MnFe2Ni9 (space group P4/mmm), +1.5% biaxial strain in the (110) plane; PBEsol; lattice constant a 3.507 Å; lattice constant c 10.64 Å; density 8.825 g/cm³; mean distance to the nearest neighbour 2.450 Å; shortest distance from Fe to its first shell of neighbours 2.450 Å; longest distance from Fe to its first shell of neighbours 2.509 Å
PdPt3SiGe3 (space group Pm); SevenNet-l3i5 (machine-learned potential); volume 16.5 Å³/atom
monoclinic tantala (Ta$_{2}$O$_{5}$) (space group No. 12), (100) biaxial strain, ε = +1%; PBE; hole mass (harmonic mean over directions) 1.316 m_e; energy relative to the unstrained cell 1.259 meV/atom; mean in-plane stress, positive in tension 1.261 GPa
LiGaC (space group P63/mmc); PBE; density 3.900 g/cm³; mean distance to the nearest neighbour 2.218 Å; lattice constant a 3.407 Å; lattice constant c 7.511 Å; mean distance from the Ga site to its 3 nearest neighbours 1.967 Å
rhombohedral ScInGa$_{2}$O$_{6}$ (space group No. 146); SevenNet-0 (machine-learned potential); bulk modulus 179 GPa
ordered GaTe$_{0.5}$Se$_{0.5}$, atomically thin sheet, uniaxial strain ε$_{yy}$ = -1%, y in-plane and ⊥ shortest lattice vector; SevenNet-l3i5+D3(BJ) (machine-learned potential) (remark: without LO-TO splitting); top optical phonon 262 cm-1
monoclinic PdRuCo$_{8}$ (space group No. 10), (010) biaxial strain, ε = -3%; PBEsol; net moment 1.24 μB/atom
rhombohedral BaPbOS (space group No. 160), uniaxially strained by +1% along [0001]; MACE-MPA-0 (machine-learned potential); volume 25.1 Å³/atom
trigonal LaSc$_{2}$Ga$_{3}$N$_{6}$ (space group No. 156); PBEsol; density of states within about 0.4 eV of the Fermi level 0.120 states/eV per atom
La₂ScRuO₆ (space group P4/mmm, No. 123); PBEsol; energy of formation -2.79 eV/atom
orthorhombic IrCo$_{3}$ (space group No. 65); WC; net moment 1.28 μB/atom
TaN (space group P63/mmc); PBEsol (remark: without LO-TO splitting); top optical phonon 673 cm-1
rhombohedral Nd$_{3}$Cr$_{2}$Si$_{7}$ (space group No. 166); PBE (remark: 4f levels left out); calculated gap between filled and empty bands at the mesh's k-points, which can be wider than the band gap (0 if under 0.1 eV) 0.00 eV
trigonal ordered Sn$_{0.25}$Si$_{0.25}$Ge$_{0.5}$ (space group No. 156), (0001) biaxial strain, ε = +3%; LDA; density of states at the Fermi level 0.069 states/eV per atom; energy relative to the unstrained cell 19.59 meV/atom; mean in-plane stress, positive in tension 4.163 GPa
cubic MnFeGa$_{4}$O$_{8}$ (space group No. 216); PBEsol (remark: not the ground state); volume 10.6 Å³/atom
cubic Cu$_{4}$Sn$_{4}$AsP$_{3}$ (space group No. 215); r2SCAN; density of states within about 0.4 eV of the Fermi level 0.272 states/eV per atom
NiAs-type PtSb (space group No. 194); SCAN; density of states within about 0.2 eV of the Fermi level 0.402 states/eV per atom; mean Fermi velocity 8.070 10⁵ m/s
trigonal Al$_{3}$SbAs$_{2}$ (space group No. 156), under +6.75% shear between [11$\bar{2}$0] and [1$\bar{1}$00]; PBE; energy relative to the unstrained cell 13.88 meV/atom; shear stress 2.557 GPa
SnGeSe4 (space group I-4); PBE; static permittivity 10.7
NaAgO (space group F-43m); r2SCAN; calculated band gap 0.00 eV
tetragonal PtNi$_{3}$Al$_{4}$ (space group No. 123), (100) biaxial strain, ε = +2%; PW91; density of states within about 0.2 eV of the Fermi level 0.417 states/eV per atom
rhombohedral HgPCl (space group No. 160); MACE-MPA-0 (machine-learned potential) (remark: doubtful: it includes the strain energy of another functional's geometry); energy of formation -0.16 eV/atom
Pt2Pd2GeSi3 (space group Pm), +0.5% biaxial strain in the (001) plane; PBE; density of states within about 0.2 eV of the Fermi level 0.279 states/eV per atom; energy relative to the unstrained cell 0.387 meV/atom; mean in-plane stress, positive in tension 0.987 GPa
FeCo3 (space group P4/mmm); PBEsol; volume 10.6 Å³/atom